formula  case  method  remark  result
(101) surface of α-cristobalite SiO2 with 4.9 Q³ silanols/nm²  band of the symmetric N-H stretch of NH2 bonded to Hf (one mode per cell) at the reacting site after the step O-HfCl3* + NH3 → O-HfCl2(NH2)* + HCl (earlier: HfCl4 binds at O-H and loses Cl as HCl), supercell cross-section 1.6 nm²  rev-vdW-DF2  not checked against measurements; the product may have lower forms  infrared intensity (per cell, field normal to the surface) 1.5 km/mol
Si(110) with an adlayer of H  band of the bend of SiH bonded to Ge and two Si (2 modes per cell) at the reacting site after the step H* + H* → H2(g) (at two bonded surface atoms (Si-H and Ge-H)), supercell cross-section 1.3 nm²  DFT-PBEsol  not checked against measurements; the product may have lower forms; rough, from few k-points  infrared intensity (per cell, summed over both in-plane directions) 520 km/mol
Ge(100)-(2×1) with 0.5 ML OH and 0.5 ML H (one of each on every dimer, OH all on one side of the row)  band of the antisymmetric C-H stretch of CH3 bonded to N (the highest in wavenumber of 3 such; one mode per cell) at the reacting site after the step O-H* + Hf(NEtMe)4 → O-Hf(NEtMe)3* + HNEtMe, supercell cross-section 1.3 nm²  r2SCAN+rVV10  not checked against measurements; this method's intensities are noisy on Si and Ge, and weak ones by twofold or more; the product may have lower forms  infrared intensity (per cell, field normal to the surface) 0.0 km/mol
β-Si3N4(0001) with surface densities of 6.0 nm⁻² for NH2 and 6.0 nm⁻² for NH  band of the antisymmetric deformation of CH3 bonded to Si (4 modes per cell) at the reacting site after the step N-H* + SiMe3Cl → N-SiMe2Cl* + CH4, supercell cross-section 1.5 nm²  rev-vdW-DF2  not checked against measurements; the product may have lower forms  infrared intensity (per cell, field normal to the surface) 6.2 km/mol